Formula & Symmetry & Functional & Magnetization M [μB/atom] \\
\hline
BiTl$_{3}$Se$_{3}$ & R3m & r²SCAN & 0.00 \\